compound & case & method & remark & result \\
\hline
Ni-for-Al substitution at the coincidence-site-lattice interface of RhAl(110) with O-terminated α-quartz SiO$_2$(0001) & on the most open Al position, 1 solute per 1.25 nm², 10:6 surface-cell ratio, 0° in-plane rotation, SiO$_2$ under 0.9% and -1.1% strain & DFT-r2SCAN & not checked against measurements; an idealized interface, with no sites tried inside the SiO2; the partner has distorted & impurity segregation energy with respect to a substitutional lattice site in bulk RhAl (negative if bound) 0.95 eV \\
RhAl (CsCl prototype), Σ3 (112)[1-10] symmetric tilt grain boundary, Zn on Al site & A = 0.87 nm² per solute & RPBE & not checked against measurements & solute segregation energy to the energetically preferred site from a substitutional site in bulk RhAl (negative if bound) -0.02 eV \\